First-principles data

1. W(110), with half a layer of O in threefold hollows (2×1), reaction [C4H9S]* + MoCl5 → Cl* + [C4H9S]MoCl4 at a full inhibitor layer of butanethiol (bound by BuSH → C4H9S* + ½ H2; 5.3 per nm²), 1.70 nm² cell, gas at 10 Pa: transition-state theory on rev-vdW-DF2//r2SCAN+rVV10 (remark: not checked against measurements; a higher saddle may lie on the way; an inhibitor lifts off the surface, over an unknown barrier; each molecule is taken to wait as the bound ion; from a constrained structure, not a true saddle; with estimated vibrations) log10 of the rate constant of the reverse reaction in s⁻¹ at 400 °C -0.3, base-10 logarithm of the reactive sticking coefficient, 400 °C -10.1
2. amorphous HfO2 with 6.7 OH per nm², HfCl4 adsorbed on a full inhibitor layer of benzoic acid (bound by PhCOOH + OH* → C7H5O2* + H2O; 5.0 per nm²), 1.19 nm² cell: transition-state theory on ωB97M-V//r2SCAN+rVV10 (remark: not checked against measurements; one patch of a glass that a learned potential made; with estimated vibrations) log10 k_des (k_des in s⁻¹) for desorption of the intact molecule at 150 °C 11.9, log10 k_des (k_des in s⁻¹) for desorption of the intact molecule at 250 °C 12.8